Calculated properties

a-InGaZnO₄ (low density, 5.53 g/cc), Zn atom (bonded to 4 O at 1.86 to 2.04 Å), quenched sample no. 8, free of defects / r2SCAN with semicore states (remark: such values missed their lab check; a learned potential made the glass) / quadrupole coupling C_Q of ⁶⁷Zn -27.0 MHz